Compound & Symmetry & Theory & Formation enthalpy [eV per atom] \\
\hline
AlAu₃Ga₂Ti₃Zn₃ & P-1 & BEEF-vdW & -0.32 \\